DFT results

At the transition-state theory on rev-vdW-DF2//r2SCAN+rVV10 (no better than guessing on published processes) level, the initial uptake of tetraisopropoxohafnium after the inhibitor acetylacetone (enol) (100 Pa; a full layer wherever it stays) on bare Cu(111) versus amorphous SiO2 with 4.1 OH per nm² (precursor at 10 Pa) (remark: this method missed its lab check on sticking probabilities; first steps on ideal surfaces, not a film's selectivity; one patch of a glass that a learned potential made; the limits are for a further step that takes 1 s or no time; the slab has a lower form; this approach missed its lab check on selectivity) shows a lower estimate of log10 of the relative uptake rate, Cu(111) vs. SiO<sub>2</sub>, at T = 150 °C of -2.8, a lower estimate of log10 of the relative uptake rate, Cu(111) vs. SiO<sub>2</sub>, at T = 250 °C of -3.8, a lower estimate of log10 of the relative uptake rate, Cu(111) vs. SiO<sub>2</sub>, at T = 350 °C of -4.3, an upper estimate of log10 of the uptake rate on Cu(111) relative to SiO<sub>2</sub> at 150 °C of 0.0, an upper estimate of log10 of the uptake rate on Cu(111) relative to SiO<sub>2</sub> at 250 °C of -0.7 and an upper estimate of log10 of the uptake rate on Cu(111) relative to SiO<sub>2</sub> at 350 °C of -1.6.